Calculated properties

## α-cristobalite SiO<sub>2</sub>(101) with a single-silanol density of 4.9 nm⁻², band of the Si-O stretch of OH bonded to Si (mixed with the bend of OH bonded to Si; motion of the slab's own bonds; the lower in wavenumber of 2 such; one mode per cell) at the reacting site after the step O-MoCl4* + N2H4 → O-MoCl3(NHNH2)* + HCl (earlier: MoCl5 binds at O-H and loses Cl as HCl), slab model with a cell area of 1.6 nm²
rev-vdW-DF2 results
remark: the product may have lower forms
bond length averaged over the stretching bonds: 1.632 Å

## p(2×2)-O on Ru(0001) at a quarter monolayer in hcp hollows, band of the symmetric Ru-O stretch of O bonded to three Ru (4 modes per cell), slab model with a cell area of 1.0 nm²
rev-vdW-DF2 results
bond length averaged over the stretching bonds: 2.010 Å

## β-Si3N4(0001) with 6.0 NH2 and 6.0 NH per nm², band of the Hf-N stretch of N bonded to two C and Hf (mixed with the rock of CH3 bonded to N; one mode per cell) at the reacting site before the step N-Hf(NH2)(NMe2)2* + NH3 → N-Hf(NH2)2(NMe2)* + HNMe2 (earlier: Hf(NMe2)4 binds at N-H and loses NMe2 as HNMe2, then NH3 replaces the grafted group's NMe2 with NH2, releasing HNMe2), 1.5 nm² cell
rev-vdW-DF2 results
bond length averaged over the stretching bonds: 2.065 Å

## hydroxylated monoclinic HfO2(-111), with 2.3 terminal OH and 2.3 bridging OH per nm², band of the Mo-O stretch of O bonded to Mo (one mode per cell) at the reacting site after the step O-H* + MoF6 → O-MoF5* + HF, 1.3 nm² cell
rev-vdW-DF2 results
remark: other bonds also changed, which the equation doesn't show; the product may have lower forms
bond length averaged over the stretching bonds: 1.687 Å

## O/Mo(110) (2×1), 0.5 ML in threefold hollow sites, band of the symmetric C-H stretch of CH3 bonded to Si (3 modes per cell) at the reacting site after the step SiMe3(NMe2) → SiMe3* + NMe2*, slab model with a cell area of 1.1 nm²
r2SCAN+rVV10 results
remark: the product may have lower forms
bond length averaged over the stretching bonds: 1.095 Å
Cartesian force constant of the bonded pair projected onto the bond axis: 30.0 eV/Å²

## otherwise hydrogen-terminated Si(111) surface, band of the Si-H stretch of SiH3 bonded to Si (one mode per cell) at the reacting site after the step Si2H6(g) → Si2H5* + H* (at two neighbouring top atoms (bare Si and bare Si)), slab model with a cell area of 1.2 nm²
rev-vdW-DF2 results
remark: the product may have lower forms
bond length averaged over the stretching bonds: 1.496 Å

## hydroxylated α-Al2O3(0001), with 15.3 bridging OH per nm², band of the C-C stretch of CH3 bonded to C (one mode per cell) at the reacting site after the step O-SiMe3* + ZnEt2 → O-ZnEt* + SiMe3Et (earlier: SiMe3(NMe2) binds at O-H and loses NMe2 as HNMe2), 1.4 nm² cell
PBEsol results
remark: another conformer than in r2SCAN+rVV10; the product may have lower forms
bond length averaged over the stretching bonds: 1.528 Å

## bare Co(0001), band of the C-C stretch of CH bonded to two C (the 2nd highest in wavenumber of 4 such; one mode per cell) at the reacting site after the step aniline → NHPh* + H* (aniline dissociates at a bond to H), 0.8 nm² cell
r2SCAN+rVV10 results
remark: the product may have lower forms
bond length averaged over the stretching bonds: 1.436 Å
Cartesian force constant of the bonded pair projected onto the bond axis: 25.1 eV/Å²
band composition (share of the assigned motion): 69 %

## amorphous InGaZnO<sub>4</sub> with 6.9 OH/nm², band of the Al-O stretch of O bonded to Al, In and Zn (mixed with the Zn-O stretch of O bonded to Al, In and Zn; the higher in wavenumber of 2 such; one mode per cell) at the reacting site after the step O-H* + O-AlCl2* → (O)2AlCl* + HCl (earlier: AlCl3 monomer binds at O-H and loses Cl as HCl), slab model with a cell area of 1.2 nm²
PBEsol results
remark: one small patch, and a learned potential made the glass; other bonds also changed, which the equation doesn't show; the product may have lower forms
bond length averaged over the stretching bonds: 1.807 Å

## clean Rh(111) surface, band of the C-H stretch of CH3 bonded to two Rh (the lower in wavenumber of 2 such; one mode per cell) at the reacting site before the step Me* + H* → CH4 (earlier: CH4 dissociates at a bond to H), slab model with a cell area of 1.0 nm²
rev-vdW-DF2 results
bond length averaged over the stretching bonds: 1.159 Å

## bare (0001) surface of hexagonal La<sub>2</sub>O<sub>3</sub>, band of the C-H stretch of CH3 bonded to N (the 2nd highest in wavenumber of 3 such; one mode per cell) at the reacting site after the step SiMe3(NMe2) → SiMe3* + NMe2*, slab model with a cell area of 1.2 nm²
r2SCAN+rVV10 results
remark: the product may have lower forms
bond length averaged over the stretching bonds: 1.109 Å
Cartesian force constant of the bonded pair projected onto the bond axis: 25.0 eV/Å²

## Ir(111), with a quarter layer of O in fcc hollows (2×2), band of the antisymmetric C-H stretch of CH3 bonded to C (2 modes per cell) at the reacting site after the step Ru(EtCp)2 → C14H17Ru* + H* (Ru(EtCp)2 dissociates at a C-H bond of an ethyl's CH3), slab model with a cell area of 1.0 nm²
rev-vdW-DF2 results
remark: the product may have lower forms
bond length averaged over the stretching bonds: 1.103 Å